Computed values

the gas-phase dissociation SnCl3I⁺ → SnCl2I⁺ + Cl was studied in ωB97M-V//ωB97X-D3(BJ) (remark: not checked against measurements), where its dissociation energy at 0 K equals 1.95 eV.
Within ωB97M-V//ωB97X-D3(BJ), the reaction C2F5COF⁺(g) → CF3CFCFO(g) + F⁺(g) (parent molecule: pentafluoropropionyl fluoride) (remark: not checked against measurements) is found to have a dissociation energy at 0 K of 10.00 eV.
An O atom (bonded to 1 In and 2 Ga; 2.53 Å from the defect) at interstitial H (charge +1; as a hydroxyl; nearest metals Zn at 2.3 Å, Zn at 2.4 Å, In at 2.5 Å, Ga at 2.7 Å and Ga at 3.4 Å) in underdense amorphous InGaZnO4 of density 5.53 g/cm³ was studied in HSE06 on r2SCAN geometries (remark: such values missed their lab check; a learned potential made the glass), where its ¹⁷O quadrupole coupling C_Q (eQV_zz/h) equals 4.88 MHz.
gaseous Si(SiMe3)Cl2 (name: dichloro(trimethylsilyl)silicon) was studied in B2GP-PLYP-D3(BJ)//ωB97X-D3(BJ), where its adiabatic ionisation potential (AIP) equals 6.71 eV.
The reaction La* + 3 Cl* + CO(g) → La vacancy + LaCl3(CO)(g) at a top La atom (originally bonded to 8 Cl) on LaCl3(10-10) (1.96 nm² cell) was studied in HSE06-D3(BJ)//r2SCAN+rVV10 (remark: not checked against measurements), where its overall reaction energy per removed atom equals 4.61 eV.
Within RPBE ΔSCF on r2SCAN+rVV10 geometries, a C atom (bonded to H and 2 C, and to Ir of the surface; one of 2 alike) of intact adsorbed pyrrole on adsorbate-free Ir(111) (coverage 0.98 per nm²) (remark: not checked against measurements) is found to have a core-level C 1s binding-energy shift (relative to C bonded to H and 2 C in gaseous pyrrole, after adding the adsorbate-free surface's work function) of 0.11 eV.
Within B2GP-PLYP-D3(BJ)//ωB97X-D3(BJ), gaseous Sc(NH2)2⁻ (singlet, anion of: diamidoscandium) is found to have a S–T gap E_triplet − E_singlet (without ZPVE) of 0.71 eV.
The etch step (*Ge)SiHF2 + H2O(g) → *GeH + SiHF2(OH)(g) (H2O breaking the last Si-Ge back bond) on hydrogen-terminated germanium (111) with one Ge-H bond per top-layer atom (1.25 nm² cell) was studied in RPBE//r2SCAN+rVV10 (remark: not checked against measurements), where its E_ads of the reactant (negative if bound) equals 0.17 eV, its E_rxn (non-interacting products minus non-interacting reactants) equals -0.93 eV, its reaction energy from separated reactants to adsorbed products equals -0.81 eV and its desorption energy E_des of the volatile product equals -0.13 eV.
a shorted capacitor of wurtzite GaN (0001) between Al(111) electrodes (8 cation planes thick, fcc Al strained to fit the film, single domain) was studied in r2SCAN+rVV10 (remark: not checked against measurements; an electrode reconstructed; an interface reacted), where its bulk-normalized out-of-plane polarization at the film's midplane equals 100 %.
Within a collision-limit estimate on r2SCAN-D4//PBE0-D3(BJ), the gas-phase reaction ZnMeBr → ZnMe + Br (remark: not checked against measurements) is found to have a log10 of the upper-bound first-order rate constant (s⁻¹) in the high-pressure limit at 200 °C of -27.6, a log10 of the upper-bound first-order rate constant (s⁻¹) in the high-pressure limit at 300 °C of -19.9 and a log10 of the upper-bound first-order rate constant (s⁻¹) in the high-pressure limit at 400 °C of -14.5.
A Ga atom (with a share of the trapped electrons; neighbours O at 1.87 and 1.94 Å; nearest metal Ga at 2.49 Å; 3.2 Å from the defect) at interstitial H (charge -1; as a hydroxyl; nearest metals Ga at 2.4 Å, Ga at 2.4 Å, Ga at 2.8 Å, Ga at 3.2 Å and Ga at 3.4 Å) in amorphous Ga2O3 was studied in HSE06 ΔSCF on r2SCAN geometries (remark: not checked against measurements; a learned potential made the glass; metals trap two of the electrons, and in HSE06 such forms are almost never as stable as charge +1; includes a lasting rearrangement of the glass; without the cell's charged background, about 0.2 eV higher per unit of positive charge), where its Ga 2p XPS binding energy shift vs. the mean over Ga atoms in the defect-free film equals 0.09 eV.
Within PBEsol, vacancy-compensated Ni-doped Pca2₁ Hf0.5Zr0.5O2, Ni on 6.25% of cation sites and vacancies on 3.12% of O sites (stress-free, one quasi-random Hf15Zr15Ni2O62 cell) (remark: not checked against measurements) is found to have a B_VRH of 203 GPa and a GH of 93 GPa.
wurtzite Al0.75Sc0.25N alloyed with Lu at 8.33% of the cation sites (stress-free, one quasi-random Al32Sc12Lu4N48 cell) was studied in r2SCAN+rVV10 (remark: not checked against measurements), where its unit-cell edge length a equals 3.275 Å and its lattice parameter c equals 5.019 Å.
An O atom (bonded to 1 In and 2 Ga at 1.86 to 2.05 Å) in a-InGaZnO (In:Ga:Zn = 2:1:1) (defect-free, quenched sample 7) was studied in HSE06 on r2SCAN geometries (remark: such values missed their lab check; a learned potential made the glass), where its ¹⁷O quadrupole coupling C_Q (eQV_zz/h) equals 6.73 MHz.
Within LDA, polar orthorhombic (Pca21) Hf0.5Zr0.5O2 with Sc on 6.25% of the cation sites and compensating vacancies on 1.56% of the O sites ((111) film at -2% biaxial strain, one quasi-random Hf15Zr15Sc2O63 cell) (remark: not checked against measurements) is found to have a mean strain-clamped static permittivity, electronic plus ionic of 21.8, a through-thickness static dielectric constant at fixed strain of 22.4, an ε∞ (mean) of 5.29, a low-frequency dielectric constant along [100], the long axis, at constant strain of 19.0, a static relative permittivity εr along the b axis at constant strain of 22.9 and a clamped static relative permittivity along the polar axis c of 23.6.
Within r2SCAN ΔSCF on r2SCAN+rVV10 geometries, a surface Ru atom (bonded to H and 9 Ru, and to S of the adsorbate; 0.1 Å above the adsorbate-free surface's top heavy atom) beside reacted BuSH (split into C4H9S (on Ru) and H (on Ru)) on adsorbate-free Ru(0001) (coverage 0.99 per nm²) (remark: its lab check passed, but had no case like this; other products may be lower) is found to have a Ru 3d5/2 BE (vs. EF, one-point calibration to experiment) of 279.78 eV, a Ru 3d5/2 BE shift from the substrate signal of -0.22 eV, an initial-state contribution to the substrate-referenced ruthenium 3d5/2 binding-energy shift of -0.20 eV and a screening component of the substrate-referenced ruthenium 3d5/2 binding-energy shift of -0.02 eV.
An In atom (bonded to 5 O; 3.33 Å from the defect) at interstitial H (charge -1; as H on metal; nearest metals Ga at 1.6 Å, Zn at 2.5 Å, Ga at 2.7 Å, In at 2.9 Å and In at 3.3 Å) in a-InGaZnO (In:Ga:Zn = 1:4:1) was studied in r2SCAN (remark: not checked against measurements; a learned potential made the glass; usually not the lowest form at this charge; without the cell's charged background, about 0.2 eV higher per unit of positive charge; with the core hole its sign may differ), where its initial-state indium 1s core-electron binding energy minus its mean value in the film without defects equals 0.13 eV and its ΔEB(In 1s, initial state) with respect to the same site in the defect-free cell equals 0.01 eV.
Within ωB97M-V/SMD//B3LYP-D4, the first transition state in the aqueous cleavage of the Si-O bond of Si(OSiH3)2(CH3)-OSiH3 (a cluster model of a low-k organosilicate) by HF2⁻ with NH4⁺ (3 further explicit waters, etchant at 1 mol/L, its parts already together, associative path; at this point: Si-F forms) is found to have a Wiberg index of the scissile Si–O bond to the leaving group of 0.58, an IAO atomic charge at the Si centre of 1.78 e, an intrinsic atomic orbital (IAO) charge of the departing oxygen of -1.01 e and a Wiberg index for the partially formed Si-F bond of 0.23.
Within PBEsol, chlorine at the Σ13 (320)[001] symmetric tilt boundary of face-centered cubic Cu (one solute atom per 0.69 nm²) (remark: the same calculation in r2SCAN missed its lab check) is found to have an energy change on moving the solute from a substitutional site in bulk Cu to the most stable segregation site of -0.88 eV.
Within r2SCAN+rVV10, the reaction WF6 → WF5* + F* (dissociative adsorption) on pristine W(110) surface (1.13 nm² cell) (remark: not checked against measurements) is found to have a reactant adsorption energy (negative if bound) of -2.19 eV, a reaction energy from separated reactants to product of -3.70 eV and an E_rxn at the most stable site found (product vs. separated reactants) of -3.77 eV.
Within RPBE//PBE0-D3(BJ), the gas-phase reaction Al(hfac)(CH3)2 → Al(hfac)(CH3) + CH3 (hfac: hexafluoroacetylacetonate) (remark: not checked against measurements) is found to have a ΔrH(298 K) of 233.9 kJ/mol.
Within LAK on r2SCAN geometries, an O atom (bonded to 4 In; 3.49 Å from the defect) at an O vacancy holding one H (charge -1; as H on metal; the missing O was bonded to 3 In and 1 Ga; nearest metals Ga at 1.4 Å, In at 2.0 Å, In at 2.5 Å, In at 3.6 Å and Ga at 3.9 Å) in a-InGaZnO (In:Ga:Zn = 3:1:1) (remark: such values missed their lab check; a learned potential made the glass; metals trap two of the electrons, and in HSE06 such forms are almost never as stable as charge +1) is found to have a ¹⁷O quadrupole coupling C_Q (eQV_zz/h) of -2.88 MHz.
a single gas-phase pair of neutral Mn and Ga atoms (lowest electronic state found, relative to the separate atoms) was studied in scalar-relativistic Hartree-Fock (remark: not checked against measurements), where its V(r = 0.6 Å) equals 666.0 eV, its V(r = 0.7 Å) equals 394.2 eV, its V(r = 0.8 Å) equals 248.3 eV, its V(r = 0.9 Å) equals 160.2 eV, its V(r = 1 Å) equals 103.1 eV and its V(r = 1.1 Å) equals 67.95 eV.
the fragmentation of AgS into silver and sulfur atoms in the vapor phase was studied in B2GP-PLYP-D3(BJ)//ωB97X-D3(BJ) (remark: not checked against measurements), where its bond dissociation energy D_0 equals 2.22 eV.